BaSrBiSb₅ [P4/mmm, tetragonal] / PBEsol (remark: doubtful: the cell and its end members may not have kept one structure) / energy of mixing from BaSrBi6 and BaSrSb6 in the P4/mmm structure 0.345 meV/atom